Calculated properties

| formula | method | remark | result |
|---|---|---|---|
| hcp Ru bicrystal boundary of symmetric tilt type, GB plane (22-43), tilt axis [1-100] | LAK + Landauer transport | the same calculation in r2SCAN missed its lab check | area-specific resistance 0.584 fΩ m²; ⟨R⟩, average electron reflection probability 48.9 %; Landauer G/A 0.8363 ×10¹⁵ S/m² |
| Σ3 (11-1)/(-1-15)[1-10] asymmetric tilt grain boundary in rock-salt HfN | LAK + Landauer transport | the same calculation in r2SCAN missed its lab check on pure metals' clean boundaries | area-specific resistance 1.88 fΩ m²; mean probability of electron backscattering into the (11-1) grain for incidence from that grain 69.3 %; mean probability of electron backscattering into the (-1-15) grain for incidence from that grain 66.9 %; Landauer G/A 0.3624 ×10¹⁵ S/m² |